Calculated properties

Crystal	Symmetry	System	Functional	Remark	Result
NiAs-type PdSb	-	(10-10) facet, sites: 1	RPA, on RPBE's structures	-	E_ads(O) from the RPA 1.41 eV; adsorption energy of OH in the random phase approximation 0.43 eV; atomic oxygen adsorption energy minus OH adsorption energy within the random-phase approximation (RPA) 0.98 eV
Pd4Ag3Hg	Amm2	(100) surface, sites: 1	RPA, on RPBE's structures	-	E_ads(O) from the RPA 1.35 eV; adsorption energy of OH in the random phase approximation 0.51 eV; atomic oxygen adsorption energy minus OH adsorption energy within the random-phase approximation (RPA) 0.84 eV
TlRh2O4	Pmmn	(010) facet, sites: 1	RPA, on RPBE's structures	relaxed again to a volume 8% larger than its try's	E_ads(O) from the RPA 3.45 eV
Pt4Cu3Ga	I4/mmm	(101) facet, sites: 1	RPA, on RPBE's structures	-	E_ads(O) from the RPA 0.96 eV; adsorption energy of OH in the random phase approximation 0.13 eV; atomic oxygen adsorption energy minus OH adsorption energy within the random-phase approximation (RPA) 0.83 eV
RhSb	Pnma	(011) facet, sites: 1	RPA, on RPBE's structures	-	E_ads(O) from the RPA 1.54 eV; adsorption energy of OH in the random phase approximation 0.46 eV; atomic oxygen adsorption energy minus OH adsorption energy within the random-phase approximation (RPA) 1.07 eV
PdAg3	Cmmm	(201) facet, sites: 1	RPA, on RPBE's structures	-	E_ads(O) from the RPA 1.75 eV; adsorption energy of OH in the random phase approximation 0.50 eV; atomic oxygen adsorption energy minus OH adsorption energy within the random-phase approximation (RPA) 1.25 eV
LiCo2O4	Fd-3m	(100) facet, sites: 1	RPA, on RPBE's structures	-	E_ads(O) from the RPA 2.55 eV; E_ads(Cl) from the RPA -0.25 eV; oxygen adsorption energy minus chlorine adsorption energy within the random-phase approximation (RPA) 2.80 eV
PtAg2	Cmcm	(001) facet, sites: 1	RPA, on RPBE's structures	-	E_ads(O) from the RPA 0.99 eV; adsorption energy of OH in the random phase approximation 0.36 eV; atomic oxygen adsorption energy minus OH adsorption energy within the random-phase approximation (RPA) 0.63 eV